First-principles data

At the HSE06 hybrid DFT level, TlBa16Al31O64 (space group P1, #1) shows a theoretical VBM–CBM gap of 4.67 eV.
At the DFT (PBEsol) level, the (01-12) surface of Nb7Ni6 (space group R-3m) (no spin) shows an E_surf of 2.71 J/m^2.
At the r²SCAN+rVV10, quasi-harmonic to first order level, BiRuSe (space group P21/c) shows a r²SCAN orientation-averaged coefficient of linear thermal expansion at room temperature of 7.5 10⁻⁶/K, a mean linear CTE (300–1000 K, r2SCAN) of 7.9 10⁻⁶/K, a r2SCAN Grüneisen parameter γ at room temperature of 1.47 and a r2SCAN thermal pressure coefficient at room temperature of 2.73 MPa/K.
At the r²SCAN+rVV10 level, HfTi3O8 (space group P-1, #2) shows a net magnetic moment μ of 0.00 μ_B/atom.
At the PBEsol+DMFT at 600 K, paramagnetic level, γ-Fe2WO6 (double counting: following, kelvin: 600) shows a theoretical paramagnetic-phase band gap from dynamical mean-field theory of 2.1 eV, a maximum single-axis long-lived local moment of the paramagnetic phase from DMFT of 4.69 μ_B and a largest instantaneous local magnetic moment along one axis from DMFT of 4.72 μ_B.
At the the study of a defect (r²SCAN, against HSE06's band edges) level, O_N in ZrTaN3 (space group Pnma, #62) shows a ΔH_f of the defect at E_F = E_VBM + E_g/2 in its most favorable growth limit of -0.50 eV and a formation energy of the defect on its preferred site (Fermi level at midgap, most favourable chemical potentials) of -0.50 eV.
At the r2SCAN meta-GGA level, ScTiAs (space group I4/mmm, #139) (no spin) shows an average volume per atom of 17.8 Å^3/atom.
At the r2SCAN meta-GGA level, MgZrN2 (space group I41/amd, #141) shows a mass density of 5.22 g cm⁻³, an energy above the lowest-energy combination of other phases of -112 meV atom⁻¹ and an atomisation energy per atom of 5.85 eV atom⁻¹.
At the r2SCAN meta-GGA level, the (0 1 1) face of Y2Ir3Si5 (space group Ibam, #72) shows an E_surf of 1.71 J/m^2.
According to r2SCAN meta-GGA, the (1 1 1) face of Ti2TcOs (space group Fm-3m, #225) has an E_surf of 3.09 J/m^2.
According to r2SCAN meta-GGA, ThB2O5 (space group C2/c, #15) has a mass density of 5.45 g cm⁻³, an energy above the lowest-energy combination of other phases of 8 meV atom⁻¹ and an atomisation energy per atom of 7.24 eV atom⁻¹. Experimentally, ThB2O5 (monoclinic, C2/m) has a density of 5.53 g/cm³.
At the r²SCAN+rVV10 level, RbSn3As3 (space group Pnma, #62) shows a bulk modulus B of 24 GPa.
According to r2SCAN meta-GGA, LaEu4O5 (space group I4/mmm) has a mass density of 8.44 g cm⁻³, an energy above the lowest-energy combination of other phases of 10 meV atom⁻¹, an atomisation energy per atom of 5.72 eV atom⁻¹ and a DOS at the Fermi level of 0.30 per eV per atom.
According to r2SCAN meta-GGA, the (1 1 -2) face of Ti2NbC (space group C2/m, #12) has an E_surf of 1.95 J/m^2.
At the r²SCANh level, Ag8FeSb7S8 (space group Cm, #8) shows an average volume per atom of 26.5 Å^3/atom.
According to r2SCAN meta-GGA, the (1 0 2) face of Y2NiAlGe5 (space group Amm2, #38) (no spin) has an E_surf of 1.23 J/m^2.